| formula | symmetry | case | functional | remark | overall reaction energy per atom removed [eV] |
|---|---|---|---|---|---|
| defective α-AlF3(01-12) surface with one AlF3 added as an ad-unit | - | reaction Al* + 3 F* + 2 C2H6(g) → AlF(C2H5)2(g) + 2 HF(g) at the added Al atom (originally bonded to 5 F), periodic surface cell, 1.92 nm² in area | rev-vdW-DF2//r²SCAN+rVV10 | r2SCAN+rVV10 missed its lab check on which materials etch | 6.66 |
| NiCl2(10-14) surface with one added formula unit of NiCl2 | - | reaction Ni* + 2 Cl* + pyridine(g) → NiCl2(py)(g) (py = pyridine) at the added Ni atom (originally bonded to 4 Cl), periodic surface cell, 1.44 nm² in area | ωB97M-V//r²SCAN+rVV10 | not checked against measurements | 0.03 |
| SnF4(001) | - | reaction Sn* + 4 F* + 4 Hacac(g) → Sn vacancy + Sn(acac)4(g) + 4 HF(g) at a top Sn atom (originally bonded to 6 F), 1.65 nm² cell | ωB97M-V//r²SCAN+rVV10 | r2SCAN+rVV10 missed its lab check on which materials etch | 4.35 |
| (110)-oriented NiF2 surface | - | reaction Ni* + 2 F* + Al(CH3)3(g) → Ni vacancy + NiF(CH3)(g) + AlF(CH3)2(g) at a top Ni atom (originally bonded to 5 F), periodic surface cell, 1.20 nm² in area | ωB97M-V//r²SCAN+rVV10 | r2SCAN+rVV10 missed its lab check on which materials etch | 4.74 |
| (0001)-oriented LaF3 surface | - | reaction La* + 3 F* + 2 H(Me2amd)(g) → La vacancy + LaF(Me2amd)2(g) + 2 HF(g) (Me2amd = N,N'-dimethylacetamidinate) at a top La atom (originally bonded to 9 F), periodic surface cell, 1.33 nm² in area | ωB97M-V//r²SCAN+rVV10 | r2SCAN+rVV10 missed its lab check on which materials etch | 7.43 |
| amorphous HfO2 with 6.7 F/nm² | - | reaction Hf* + 4 F* + 2 Al(CH3)3(g) → Hf vacancy + HfF2(CH3)2(g) + 2 AlF(CH3)2(g) at a top Hf atom (originally bonded to 5 F and 1 O), periodic surface cell, 1.19 nm² in area | rev-vdW-DF2//r²SCAN+rVV10 | r2SCAN+rVV10 missed its lab check on which materials etch; one patch of a glass that a learned potential made; the surface is metastable, as it has a lower form | 3.77 |
| (10-14)-oriented MnCl2 surface | - | reaction Mn* + 2 Cl* + 2 NH3(g) → Mn vacancy + MnCl2(NH3)2(g) at a top Mn atom (originally bonded to 5 Cl), periodic surface cell, 1.58 nm² in area | r²SCAN+rVV10 | not checked against measurements | 0.78 |
| bare alpha-Al2O3(0001) | - | reaction Al* + 3 HCl(g) + 2 pyridine(g) → Al vacancy holding 3 H + AlCl3(py)2(g) (py = pyridine) at a top Al atom (originally bonded to 3 O), periodic surface cell, 1.37 nm² in area | rev-vdW-DF2//r²SCAN+rVV10 | not checked against measurements | -3.55 |
| bulk solid Cu2O | Pn-3m | etch reaction 1/2 Cu2O(s) + Hacac(g) → Cu(acac)(g) + 0.5 H2O(g) | RPBE//r²SCAN+rVV10 | only r2SCAN+rVV10 has a lab check's verdict | 1.25 |
| fluorinated monoclinic ZrO2(-111), with 18.0 F per nm² | - | reaction Zr* + 4 F* + 4 H2(g) → Zr vacancy + ZrH4(g) + 4 HF(g) at a top Zr atom (originally bonded to already come out onto the surface, 6.4 Å from its site, and has 6 F), in a rebuilt form of the surface, 1.33 nm² cell | ωB97M-V//r²SCAN+rVV10 | r2SCAN+rVV10 missed its lab check on which materials etch; the surface has many rebuilt forms, and lower ones may exist; the surface is metastable, as it has a lower form | 11.71 |
| bulk solid HfF4 | C2/c | etch reaction HfF4(s) + 2 NH3(g) → HfF4(NH3)2(g) | RPBE//r²SCAN+rVV10 | only r2SCAN+rVV10 has a lab check's verdict | -0.76 |
| ScF3(100) at its fivefold site | - | reaction Sc* + 3 F* + HBr(g) → Sc vacancy + ScF2Br(g) + HF(g) at a top Sc atom (originally bonded to 5 F), 1.62 nm² cell | ωB97M-V//r²SCAN+rVV10 | r2SCAN+rVV10 missed its lab check on which materials etch; the vacancy's form may be peculiar to r2SCAN+rVV10 | 5.52 |
| (100)-oriented HfF4 surface | - | reaction Hf* + 4 F* + HCl(g) → Hf vacancy + HfF3Cl(g) + HF(g) at a top Hf atom (originally bonded to 6 F), periodic surface cell, 1.52 nm² in area | RPBE//r²SCAN+rVV10 | r2SCAN+rVV10 missed its lab check on which materials etch | 1.01 |
| clean β-Ga2O3(010) | - | reaction Ga* + 3 H(Me2amd)(g) → Ga vacancy holding 3 H + Ga(Me2amd)3(g) (Me2amd = N,N'-dimethylacetamidinate) at a top Ga atom (originally bonded to 3 O), periodic surface cell, 1.37 nm² in area | ωB97M-V//r²SCAN+rVV10 | r2SCAN+rVV10 missed its lab check on which materials etch; the surface is metastable, as it has a lower form | -2.59 |
| bulk solid SrF2 | Fm-3m | etch reaction SrF2(s) + H2(g) → SrHF(g) + HF(g) | rev-vdW-DF2//r²SCAN+rVV10 | only r2SCAN+rVV10 has a lab check's verdict | 6.41 |
| (010)-oriented YF3 surface | - | reaction Y* + 3 F* + 3 CH3OH(g) → Y vacancy + Y(OCH3)3(g) + 3 HF(g) at a top Y atom (originally bonded to 8 F), periodic surface cell, 1.66 nm² in area | RPBE//r²SCAN+rVV10 | r2SCAN+rVV10 missed its lab check on which materials etch | 5.37 |
| F-covered bixbyite In2O3(111) with 3.4 F atoms per nm² | - | reaction In* + 3 F* + 2 HBr(g) → In vacancy + InFBr2(g) + 2 HF(g) at a top In atom (originally bonded to 3 O and 3 F), periodic surface cell, 1.78 nm² in area | RPBE//r²SCAN+rVV10 | r2SCAN+rVV10 missed its lab check on which materials etch | 2.28 |
| bulk solid CaF2 | Fm-3m | etch reaction CaF2(s) + NH3(g) → CaF2(NH3)(g) | r²SCAN+rVV10 | - | 3.65 |
| GaF3(01-12) surface with one added formula unit of GaF3 | - | reaction Ga* + 3 F* + 2 Al(CH3)3(g) → GaF(CH3)2(g) + 2 AlF(CH3)2(g) at the added Ga atom (originally bonded to 6 F), periodic surface cell, 2.01 nm² in area | HSE06-D3(BJ)//r²SCAN+rVV10 | r2SCAN+rVV10 missed its lab check on which materials etch | -0.18 |
| bulk solid InF3 | R-3c | etch reaction InF3(s) + 2 CH3OH(g) → InF(OCH3)2(g) + 2 HF(g) | rev-vdW-DF2//r²SCAN+rVV10 | only r2SCAN+rVV10 has a lab check's verdict | 3.46 |
| MgF2(110) | - | reaction Mg* + 2 F* + 2 SiH4(g) → Mg vacancy + MgH2(g) + 2 SiH3F(g) at a top Mg atom (originally bonded to 5 F), 1.58 nm² cell | ωB97M-V//r²SCAN+rVV10 | r2SCAN+rVV10 missed its lab check on which materials etch | 7.01 |
| (10-14)-oriented FeCl2 surface | - | reaction Fe* + 2 Cl* + 2 PMe3(g) → Fe vacancy + FeCl2(PMe3)2(g) at a top Fe atom (originally bonded to 5 Cl), periodic surface cell, 1.50 nm² in area | r²SCAN+rVV10 | not checked against measurements; includes a rearrangement of the surface; the vacancy's form may be peculiar to r2SCAN+rVV10 | -0.39 |
| (10-14)-oriented MgCl2 surface | - | reaction Mg* + 2 Cl* + 2 NH3(g) → Mg vacancy + Mg(NH2)2(g) + 2 HCl(g) at a top Mg atom (originally bonded to 5 Cl), periodic surface cell, 1.56 nm² in area | r²SCAN+rVV10 | this method missed its lab check on which materials etch | 6.48 |
| bulk solid PdCl2 | Pnnm | etch reaction PdCl2(s) + CO(g) → PdCl2(CO)(g) | HSE06-D3(BJ)//r²SCAN+rVV10 | only r2SCAN+rVV10 has a lab check's verdict | 1.35 |